Relaxed structures from a DFT study of acetylacetone (enol) adsorbed on GaN(10-10), with one OH on each top Ga and one H on each top N

They can include metastable forms and reference structures, such as a clean host or a free molecule. Learned potentials proposed many of the starting structures, and made any amorphous part.

A slab (C5Ga48H32N48O14), relaxed in r2SCAN+rVV10 with the first 66 atoms held:
147
Lattice="10.8451 0 0 -4.9375 9.0948 0 0 0 35" pbc="T T F"
H 3.904 1.335 5
H 6.695 2.85 5.001
H -1.358 4.366 5.001
H 1.434 5.881 5.001
H 4.227 7.397 5
H -3.826 8.913 5
O 1.875 0.175 5.474
O 4.667 1.692 5.474
O 7.458 3.207 5.474
O -0.595 4.723 5.474
O 2.197 6.238 5.474
O 4.99 7.754 5.474
H 8.355 1.286 6.27
H 0.302 2.801 6.27
H 3.094 4.317 6.27
H 5.886 5.833 6.27
H -2.167 7.349 6.27
H 0.626 8.865 6.27
Ga 1.416 0.73 7.147
Ga 4.208 2.245 7.147
Ga 7 3.761 7.147
Ga -1.053 5.277 7.147
Ga 1.739 6.793 7.147
Ga 4.531 8.308 7.147
N 8.535 0.926 7.213
N 0.482 2.442 7.213
N 3.275 3.957 7.213
N 6.067 5.473 7.213
N -1.986 6.989 7.213
N 0.806 8.505 7.213
Ga 6.812 0.773 8.089
N 3.098 0.956 8.089
Ga -1.241 2.288 8.089
N 5.89 2.471 8.09
Ga 1.551 3.804 8.089
N -2.163 3.987 8.09
Ga 4.343 5.32 8.089
N 0.629 5.503 8.089
Ga -3.71 6.836 8.089
N 3.421 7.019 8.089
Ga -0.918 8.352 8.089
N -4.632 8.535 8.089
Ga 0.002 0.001 9.917
N 7.124 0.199 9.915
Ga 2.794 1.516 9.917
N -0.929 1.715 9.915
Ga 5.586 3.032 9.918
N 1.863 3.231 9.915
Ga -2.467 4.548 9.918
N 4.656 4.747 9.915
Ga 0.325 6.064 9.917
N -3.397 6.262 9.915
Ga 3.117 7.58 9.917
N -0.605 7.778 9.915
Ga 5.424 0.001 10.837
N 1.702 0.199 10.839
Ga 8.216 1.518 10.838
N 4.494 1.715 10.839
Ga 0.163 3.033 10.837
N 7.285 3.231 10.84
Ga 2.955 4.549 10.837
N -0.767 4.746 10.839
Ga 5.747 6.064 10.838
N 2.025 6.262 10.839
Ga -2.306 7.58 10.837
N 4.817 7.778 10.839
Ga 1.395 0.757 12.672
N 8.523 0.956 12.668
Ga 4.189 2.275 12.67
N 0.466 2.47 12.667
Ga 6.98 3.791 12.672
N 3.258 3.986 12.662
Ga -1.074 5.306 12.671
N 6.054 5.506 12.671
Ga 1.72 6.824 12.669
N -2.006 7.018 12.672
Ga 4.515 8.338 12.672
N 0.793 8.537 12.666
Ga 6.823 0.759 13.587
N 3.096 0.957 13.591
Ga -1.234 2.275 13.588
N 5.89 2.469 13.592
Ga 1.56 3.789 13.583
N -2.166 3.989 13.597
Ga 4.348 5.306 13.579
N 0.63 5.502 13.587
Ga -3.703 6.821 13.605
N 3.42 7.021 13.592
Ga -0.91 8.34 13.582
N -4.632 8.534 13.6
Ga -0.003 0.011 15.428
N 7.133 0.201 15.419
Ga 2.783 1.527 15.418
N -0.927 1.711 15.417
Ga 5.574 3.047 15.414
N 1.862 3.225 15.409
Ga -2.48 4.566 15.423
N 4.646 4.737 15.394
Ga 0.315 6.083 15.409
N 7.441 6.262 15.448
Ga 3.11 7.593 15.419
N -0.598 7.783 15.401
N 1.721 0.166 16.3
N 4.509 1.683 16.293
Ga 0.172 3.013 16.339
N 7.297 3.204 16.295
Ga 2.967 4.514 16.349
N -0.753 4.723 16.282
N 2.039 6.229 16.287
N 4.833 7.742 16.297
Ga 0.501 9.068 16.343
Ga 8.232 1.495 16.356
Ga 5.738 6.016 16.368
Ga -2.276 7.55 16.374
H 1.539 0.51 17.248
H 4.305 2.021 17.239
H 7.094 3.55 17.24
H -0.945 5.079 17.226
H 1.841 6.572 17.232
H 4.654 8.082 17.247
O 0.405 2.391 18.036
O 3.203 3.871 18.042
O 5.815 5.219 18.005
O -1.855 6.932 18.029
O 0.764 8.393 18.021
O 8.496 0.868 18.052
H 1.154 2.845 18.445
H 4.023 4.274 18.377
H -1.075 7.401 18.366
H 9.241 1.326 18.468
H 1.428 8.903 18.502
H 6.082 5.887 18.661
O 6.302 7.599 19.326
H -3.184 8.418 19.34
O 2.236 0.171 19.622
H 3.529 8.24 19.722
C 5.591 8.247 20.139
H 2.453 2.662 20.165
H 4.147 6.684 20.304
C 1.422 0.824 20.423
C 4.206 7.763 20.439
C 0.167 0.35 20.73
C 1.993 2.08 20.969
H -0.463 0.917 21.4
H 3.882 8.042 21.441
H 1.237 2.675 21.476
H 2.79 1.836 21.676

A slab (C5Ga48H32N48O14), relaxed in r2SCAN+rVV10 with the first 66 atoms held:
147
Lattice="10.8451 0 0 -4.9375 9.0948 0 0 0 35" pbc="T T F"
H 3.904 1.335 5
H 6.695 2.85 5.001
H -1.358 4.366 5.001
H 1.434 5.881 5.001
H 4.227 7.397 5
H -3.826 8.913 5
O 1.875 0.175 5.474
O 4.667 1.692 5.474
O 7.458 3.207 5.474
O -0.595 4.723 5.474
O 2.197 6.238 5.474
O 4.99 7.754 5.474
H 8.355 1.286 6.27
H 0.302 2.801 6.27
H 3.094 4.317 6.27
H 5.886 5.833 6.27
H -2.167 7.349 6.27
H 0.626 8.865 6.27
Ga 1.416 0.73 7.147
Ga 4.208 2.245 7.147
Ga 7 3.761 7.147
Ga -1.053 5.277 7.147
Ga 1.739 6.793 7.147
Ga 4.531 8.308 7.147
N 8.535 0.926 7.213
N 0.482 2.442 7.213
N 3.275 3.957 7.213
N 6.067 5.473 7.213
N -1.986 6.989 7.213
N 0.806 8.505 7.213
Ga 6.812 0.773 8.089
N 3.098 0.956 8.089
Ga -1.241 2.288 8.089
N 5.89 2.471 8.09
Ga 1.551 3.804 8.089
N -2.163 3.987 8.09
Ga 4.343 5.32 8.089
N 0.629 5.503 8.089
Ga -3.71 6.836 8.089
N 3.421 7.019 8.089
Ga -0.918 8.352 8.089
N -4.632 8.535 8.089
Ga 0.002 0.001 9.917
N 7.124 0.199 9.915
Ga 2.794 1.516 9.917
N -0.929 1.715 9.915
Ga 5.586 3.032 9.918
N 1.863 3.231 9.915
Ga -2.467 4.548 9.918
N 4.656 4.747 9.915
Ga 0.325 6.064 9.917
N -3.397 6.262 9.915
Ga 3.117 7.58 9.917
N -0.605 7.778 9.915
Ga 5.424 0.001 10.837
N 1.702 0.199 10.839
Ga 8.216 1.518 10.838
N 4.494 1.715 10.839
Ga 0.163 3.033 10.837
N 7.285 3.231 10.84
Ga 2.955 4.549 10.837
N -0.767 4.746 10.839
Ga 5.747 6.064 10.838
N 2.025 6.262 10.839
Ga -2.306 7.58 10.837
N 4.817 7.778 10.839
Ga 1.402 0.758 12.671
N 8.521 0.956 12.664
Ga 4.19 2.274 12.672
N 0.471 2.473 12.668
Ga 6.981 3.792 12.671
N 3.258 3.986 12.665
Ga -1.072 5.308 12.673
N 6.053 5.503 12.662
Ga 1.717 6.823 12.672
N -1.997 7.023 12.676
Ga 4.513 8.339 12.665
N 0.783 8.533 12.677
Ga 6.819 0.762 13.578
N 3.104 0.953 13.595
Ga -1.233 2.278 13.58
N 5.891 2.473 13.595
Ga 1.558 3.797 13.588
N -2.164 3.988 13.591
Ga 4.353 5.306 13.579
N 0.625 5.511 13.603
Ga -3.702 6.818 13.588
N 3.422 7.019 13.583
Ga -0.911 8.331 13.618
N -4.631 8.532 13.581
Ga -0.007 0.017 15.401
N 7.127 0.2 15.402
Ga 2.785 1.538 15.414
N -0.93 1.711 15.403
Ga 5.584 3.055 15.421
N 1.868 3.234 15.413
Ga -2.47 4.561 15.422
N 4.662 4.746 15.398
Ga 0.315 6.07 15.439
N 7.448 6.253 15.409
Ga 3.118 7.599 15.402
N -0.61 7.772 15.484
N 1.707 0.19 16.259
Ga 8.234 1.495 16.332
N 4.508 1.693 16.296
Ga 0.179 2.994 16.343
N 7.306 3.2 16.297
Ga 2.984 4.516 16.342
N -0.746 4.706 16.287
N 2.058 6.233 16.27
N 4.839 7.749 16.277
Ga 5.765 6.032 16.355
Ga -2.336 7.566 16.393
Ga 0.512 9.091 16.353
H 1.511 0.511 17.214
H 4.311 2.034 17.243
H 1.893 6.529 17.232
H 4.648 8.092 17.223
H 7.146 3.538 17.253
H -0.931 4.942 17.272
O 8.443 0.78 18.009
O 0.4 2.272 18.005
O 3.233 3.921 18.045
O 5.851 5.332 18.033
O 0.972 8.638 18.086
O -2.529 7.22 18.152
H 1.831 9.037 18.326
H 4.045 4.317 18.399
H 9.155 1.227 18.486
H 1.054 2.762 18.521
H 6.576 5.752 18.518
H -1.962 6.522 18.508
H 0.559 7.335 18.646
O 0.149 6.402 18.818
O -1.843 4.499 18.945
H 2.736 6.259 19.597
C 0.687 5.738 19.826
C -1.165 4.061 19.886
H 8.229 2.531 20.267
C 0.095 4.612 20.32
C 1.963 6.285 20.372
H -0.93 2.068 20.635
C 9.178 2.875 20.673
H 1.828 7.328 20.668
H 0.599 4.113 21.136
H 2.314 5.71 21.225
H 9.054 3.144 21.724

A slab (C5Ga48H32N48O14), relaxed in r2SCAN+rVV10 with the first 66 atoms held:
147
Lattice="10.8451 0 0 -4.9375 9.0948 0 0 0 35" pbc="T T F"
H 3.904 1.335 5
H 6.695 2.85 5.001
H -1.358 4.366 5.001
H 1.434 5.881 5.001
H 4.227 7.397 5
H -3.826 8.913 5
O 1.875 0.175 5.474
O 4.667 1.692 5.474
O 7.458 3.207 5.474
O -0.595 4.723 5.474
O 2.197 6.238 5.474
O 4.99 7.754 5.474
H 8.355 1.286 6.27
H 0.302 2.801 6.27
H 3.094 4.317 6.27
H 5.886 5.833 6.27
H -2.167 7.349 6.27
H 0.626 8.865 6.27
Ga 1.416 0.73 7.147
Ga 4.208 2.245 7.147
Ga 7 3.761 7.147
Ga -1.053 5.277 7.147
Ga 1.739 6.793 7.147
Ga 4.531 8.308 7.147
N 8.535 0.926 7.213
N 0.482 2.442 7.213
N 3.275 3.957 7.213
N 6.067 5.473 7.213
N -1.986 6.989 7.213
N 0.806 8.505 7.213
Ga 6.812 0.773 8.089
N 3.098 0.956 8.089
Ga -1.241 2.288 8.089
N 5.89 2.471 8.09
Ga 1.551 3.804 8.089
N -2.163 3.987 8.09
Ga 4.343 5.32 8.089
N 0.629 5.503 8.089
Ga -3.71 6.836 8.089
N 3.421 7.019 8.089
Ga -0.918 8.352 8.089
N -4.632 8.535 8.089
Ga 0.002 0.001 9.917
N 7.124 0.199 9.915
Ga 2.794 1.516 9.917
N -0.929 1.715 9.915
Ga 5.586 3.032 9.918
N 1.863 3.231 9.915
Ga -2.467 4.548 9.918
N 4.656 4.747 9.915
Ga 0.325 6.064 9.917
N -3.397 6.262 9.915
Ga 3.117 7.58 9.917
N -0.605 7.778 9.915
Ga 5.424 0.001 10.837
N 1.702 0.199 10.839
Ga 8.216 1.518 10.838
N 4.494 1.715 10.839
Ga 0.163 3.033 10.837
N 7.285 3.231 10.84
Ga 2.955 4.549 10.837
N -0.767 4.746 10.839
Ga 5.747 6.064 10.838
N 2.025 6.262 10.839
Ga -2.306 7.58 10.837
N 4.817 7.778 10.839
Ga 1.396 0.76 12.671
N 8.524 0.959 12.673
Ga 4.188 2.277 12.668
N 0.461 2.47 12.676
Ga 6.983 3.791 12.672
N 3.26 3.99 12.665
Ga -1.072 5.304 12.67
N 6.054 5.505 12.669
Ga 1.722 6.824 12.67
N -2.002 7.017 12.666
Ga 4.512 8.34 12.672
N 0.791 8.534 12.661
Ga 6.817 0.759 13.582
N 3.099 0.956 13.588
Ga 9.611 2.269 13.613
N 5.887 2.473 13.589
Ga 1.56 3.791 13.584
N -2.161 3.984 13.596
Ga 4.351 5.309 13.585
N 0.63 5.503 13.587
Ga -3.701 6.825 13.588
N 3.421 7.021 13.596
Ga -0.908 8.339 13.579
N -4.634 8.538 13.598
Ga -0.003 0.013 15.428
N 7.116 0.199 15.4
Ga 2.788 1.533 15.412
Ga 5.576 3.046 15.413
N 1.871 3.233 15.407
Ga -2.471 4.561 15.418
N 4.66 4.747 15.412
Ga 0.316 6.076 15.41
N -3.39 6.262 15.415
Ga 3.104 7.604 15.42
N -0.601 7.774 15.4
N 9.911 1.707 15.465
N 1.727 0.165 16.286
N 4.51 1.683 16.29
N 7.296 3.209 16.281
Ga 2.973 4.524 16.345
N -0.746 4.712 16.29
Ga 5.768 6.034 16.342
N 2.039 6.235 16.288
Ga -2.281 7.551 16.345
N 4.831 7.745 16.292
Ga 0.499 9.061 16.349
Ga 8.204 1.487 16.383
Ga 0.194 3.006 16.379
H 1.55 0.516 17.232
H 4.311 2.017 17.238
H 7.103 3.534 17.233
H -0.949 5.071 17.23
H 1.829 6.576 17.232
H 4.7 8.056 17.26
O 0.585 2.407 18.047
O 3.229 3.895 18.038
O 5.996 5.392 18.038
O -1.961 6.873 18.01
O 0.705 8.389 18.036
O 8.068 0.909 18.094
H 1.371 2.857 18.393
H 4 4.308 18.449
H -1.17 7.3 18.372
H 1.465 8.857 18.423
H 8.896 0.681 18.546
H 6.75 5.809 18.477
O 5.436 8.851 19.126
H 0.944 0.484 19.308
H 3.716 6.953 19.313
O 1.889 0.416 19.663
C 5.53 7.889 19.938
C 4.314 7.06 20.219
H -0.878 8.356 20.302
C -2.993 8.429 20.406
H 4.565 6.078 20.614
C -4.09 7.615 20.597
H 3.7 7.589 20.954
C -1.67 8.197 21.037
H 6.845 6.751 21.239
H -1.598 7.198 21.458
H -1.518 8.933 21.831

A slab (C5Ga48H32N48O14), relaxed in r2SCAN+rVV10 with the first 66 atoms held:
147
Lattice="10.8451 0 0 -4.9375 9.0948 0 0 0 35" pbc="T T F"
H 3.904 1.335 5
H 6.695 2.85 5.001
H -1.358 4.366 5.001
H 1.434 5.881 5.001
H 4.227 7.397 5
H -3.826 8.913 5
O 1.875 0.175 5.474
O 4.667 1.692 5.474
O 7.458 3.207 5.474
O -0.595 4.723 5.474
O 2.197 6.238 5.474
O 4.99 7.754 5.474
H 8.355 1.286 6.27
H 0.302 2.801 6.27
H 3.094 4.317 6.27
H 5.886 5.833 6.27
H -2.167 7.349 6.27
H 0.626 8.865 6.27
Ga 1.416 0.73 7.147
Ga 4.208 2.245 7.147
Ga 7 3.761 7.147
Ga -1.053 5.277 7.147
Ga 1.739 6.793 7.147
Ga 4.531 8.308 7.147
N 8.535 0.926 7.213
N 0.482 2.442 7.213
N 3.275 3.957 7.213
N 6.067 5.473 7.213
N -1.986 6.989 7.213
N 0.806 8.505 7.213
Ga 6.812 0.773 8.089
N 3.098 0.956 8.089
Ga -1.241 2.288 8.089
N 5.89 2.471 8.09
Ga 1.551 3.804 8.089
N -2.163 3.987 8.09
Ga 4.343 5.32 8.089
N 0.629 5.503 8.089
Ga -3.71 6.836 8.089
N 3.421 7.019 8.089
Ga -0.918 8.352 8.089
N -4.632 8.535 8.089
Ga 0.002 0.001 9.917
N 7.124 0.199 9.915
Ga 2.794 1.516 9.917
N -0.929 1.715 9.915
Ga 5.586 3.032 9.918
N 1.863 3.231 9.915
Ga -2.467 4.548 9.918
N 4.656 4.747 9.915
Ga 0.325 6.064 9.917
N -3.397 6.262 9.915
Ga 3.117 7.58 9.917
N -0.605 7.778 9.915
Ga 5.424 0.001 10.837
N 1.702 0.199 10.839
Ga 8.216 1.518 10.838
N 4.494 1.715 10.839
Ga 0.163 3.033 10.837
N 7.285 3.231 10.84
Ga 2.955 4.549 10.837
N -0.767 4.746 10.839
Ga 5.747 6.064 10.838
N 2.025 6.262 10.839
Ga -2.306 7.58 10.837
N 4.817 7.778 10.839
Ga 1.397 0.759 12.672
N 8.524 0.96 12.674
Ga 4.191 2.277 12.669
N 0.464 2.47 12.676
Ga 6.981 3.789 12.673
N 3.261 3.99 12.666
Ga -1.073 5.304 12.67
N 6.052 5.503 12.666
Ga 1.722 6.823 12.669
N -2.002 7.018 12.667
Ga 4.512 8.34 12.671
N 0.791 8.534 12.664
Ga 6.815 0.763 13.582
N 3.101 0.958 13.583
Ga -1.231 2.269 13.61
N 5.886 2.477 13.597
Ga 1.562 3.79 13.584
N -2.161 3.981 13.595
Ga 4.353 5.308 13.587
N 0.629 5.501 13.585
Ga -3.706 6.825 13.581
N 3.422 7.02 13.591
Ga -0.909 8.34 13.584
N -4.637 8.54 13.598
Ga 0.001 0.011 15.434
N 7.118 0.205 15.398
Ga 2.798 1.524 15.413
Ga 5.572 3.042 15.429
N 1.877 3.23 15.411
Ga 8.367 4.561 15.414
N 4.661 4.746 15.416
Ga 0.317 6.082 15.406
N 7.444 6.253 15.4
Ga 3.101 7.607 15.411
N -0.603 7.772 15.41
N -0.924 1.714 15.471
N 1.731 0.157 16.257
N 4.513 1.68 16.296
N 7.3 3.207 16.294
Ga 2.972 4.538 16.34
N -0.752 4.721 16.282
Ga 5.766 6.036 16.348
N 2.037 6.241 16.272
Ga -2.293 7.542 16.329
N 4.826 7.746 16.287
Ga 8.207 1.484 16.371
Ga 0.196 3.03 16.352
Ga 0.498 9.059 16.361
H 1.677 0.445 17.242
H 7.107 3.54 17.244
H -0.947 5.068 17.227
H 1.832 6.586 17.217
H 4.662 8.057 17.247
H 4.276 1.947 17.259
O -2.133 6.798 17.992
O 0.813 8.373 18.018
O 8.185 0.83 18.069
O 0.583 2.609 18.105
O 3.147 3.954 18.053
O 6.008 5.438 18.055
H 1.471 2.939 18.342
H 6.822 5.828 18.41
H 1.602 8.823 18.366
H 9.03 0.827 18.537
H 3.91 4.341 18.501
H -1.52 7.291 18.549
O 2.804 0.992 18.738
H 0.436 1.284 18.657
O 0.008 0.363 18.94
C 2.833 0.589 19.91
H 5.21 7.101 19.873
C -4.461 8.849 20.017
H 4.854 0.049 20.215
C -3.213 9.024 20.548
H 4.501 1.731 20.56
C 5.398 7.898 20.601
C 4.121 0.715 20.679
H 4.446 8.402 20.784
H 5.763 7.448 21.521
H -3.019 8.533 21.492
H 4.018 0.476 21.736
